DFT results

Q: What does HSE06 give for the Al 2p3/2 core level of fcc Al?
A: The binding energy from the Fermi level is 72.85 eV.